## TiSi2 [Fddd], interstitial N (N(i)) diffusion, lattice parameters ordered a < b < c
DFT-r2SCAN results
remark: not checked against measurements
diffusion barrier in the (001) plane without zero-point correction: 1.02 eV
zero-point-corrected activation energy for migration in the (001) plane: 0.98 eV